Calculated properties

[r2SCAN+rVV10] bare GaAs (110) substrate, surface Ga atom (bonded to 3 As, and to O of the adsorbate; 0.4 Å below the adsorbate-free surface's top heavy atom) beside intact adsorbed hexafluoroacetylacetone (enol), areal coverage of 0.74 per square nanometer: shortest bond length Ga-As = 2.40 Å, longest bond length Ga-As = 2.46 Å, bond length Ga-O (to the adsorbate) = 1.88 Å